Computed values

Formula, Case, Method, d_min(C-O) [angstrom], Length of the longest C-O bond [angstrom], Shortest C-C distance [angstrom], max. C-C bond length [angstrom], Bond length d(C–H) [angstrom], Bond length d(O–H) [angstrom]
gaseous Hhfac, "Hhfac: hexafluoroacetylacetone (enol), hfac: hexafluoroacetylacetonate", PBE0-D3(BJ), 1.230, 1.30, 1.360, 1.54, 1.08, 1.00